Na2HgSiSe4 (I-4) by r²SCAN+rVV10 -> net magnetization 0.00 Bohr magnetons per atom